Simulation summary

TeSe5 (C2, #5)
functional: LAK
m_e*: 0.23 m_0

RuNi(11-20) (R-3m, #166), 6.6 Å film
functional: PBE
D(E) averaged from about 0.2 eV below to about 0.2 eV above E_F: 1.850 states/eV per atom

CsCl-type CsI (Pm-3m), (110) surface, 9.9 Å film
functional: r²SCAN
E_vac − E_CBM: 1.17 eV
measured: CsI (Pm-3m): electron affinity 0.1 eV

ordered W0.25Mo0.75(010) (Immm, #71), 6.7 Å film
functional: PBEsol
workfunction: 4.79 eV

alpha-Ti (P63/mmc), (11-20) surface, 5.9 Å film
functional: PBEsol
remark: doubtful
D(E) averaged from about 0.2 eV below to about 0.2 eV above E_F: 1.246 states/eV per atom

ZrSnS4 (P-3m1, #164)
functional: PBE+D3(BJ)
a: 3.650 Å
unit cell dimension c: 23.02 Å

TiWAl6 (C2/m), neutral W-on-Al antisite (next to 8 Al, 1 Ti and 3 W), 24-atom cell
functional: r²SCAN
D(E) averaged from about 0.4 eV below to about 0.4 eV above E_F: 0.447 states/eV per atom

MgZnSe2 (P3m1)
functional: PBE
average volume per atom: 25.3 Å³/atom

ZrSnN2Cl2 (C2/m, #12), freestanding sheet, 1 layer
functional: PBE
remark: doubtful: it includes the strain energy of another functional's geometry
E_f: -0.97 eV atom⁻¹

ordered Ge0.75Si0.25O2 (Cmmm, #65), point defect N_{O} (site 3 of 3), 1 in 16
functional: PBE
theoretical largest energy gap near the Fermi level: 0.822 eV
theoretical energy gap between occupied and unoccupied states: 0.822 eV

TiCoBi (F-43m, #216)
functional: SevenNet-l3i5 (machine-learned potential)
E_f: -0.29 eV atom⁻¹

GaAlP2 (I-42d), (110) surface, 3.9 Å film
functional: PBEsol
surface energy σ: 0.76 J m⁻²

W3Te2S4, freestanding sheet
functional: PBE
ionization energy: 5.00 eV

rocksalt tin monophosphide, point defect Zn_{Sn}, 1 in 16
functional: PBEsol
substitution energy: 0.35 eV

GeSi5(010) (Imm2, #44), 17.4 Å film, hydrogen-capped
functional: PBEsol
ionization energy: 4.51 eV

Lu2ScTaO7 (Ama2, #40)
functional: WC
remark: doubtful: it includes the strain energy of another functional's geometry
E_f: -3.60 eV atom⁻¹